DFT results

crystal; symmetry; system; theory; remark; result
Mn2FePdNi2; P4mm; (110) surface, 5.8 Å film; DFT-HSE06; -; magnetic moment 2.30 μB per atom
WCrO4; Cmmm; (010)-oriented surface, 10.0 Å thick; DFT-PBEsol; not the ground state; surface energy per unit area 0.91 J/m^2
Pt4Co3NiGa4; P-1; -; DFT-PBEsol; -; cell volume per atom 13.1 A^3/atom
Sc4Ru2PdGa; R-3m; Ir substituting for Ru, 1 in 8; BEEF-vdW; -; DOS within ~0.4 eV of EF 0.551 states/eV per atom
Ga6P3As2Sb; Pm; neutral F interstitial, 24-atom cell, from the pure elements; DFT-r2SCAN; -; formation energy E_f -1.76 eV
TaNb2Mn3; P4/mmm; (110)-oriented surface, 4.3 Å thick; DFT-HSE06; doubtful: it includes the strain energy of another functional's geometry; surface energy per unit area 1.68 J/m^2
AlICl6; P2_1; Te incorporated on the Cl sublattice (site 6 of 6), 1-in-24 replacement; DSH; -; "calculated largest energy gap near the Fermi level 3.032 eV; calculated E_LUMO − E_HOMO 3.032 eV; total magnetic moment per cell 1 μ_B; max. atomic spin moment ms 0.520 μ_B"
Cu15In4; P4/mmm; Pd substituting for Cu (site 4 of 6), 3.33% Pd; DFT-r2SCAN; -; DOS within ~0.4 eV of EF 0.304 states/eV per atom